Simulation summary

When LaYInGa (No. 99) is calculated with r2SCAN+SOC, the enthalpy of formation is -0.6 eV per atom.

When Ti₆In₂Se (No. 225) is calculated with TM, the enthalpy of formation is -0.4 eV per atom.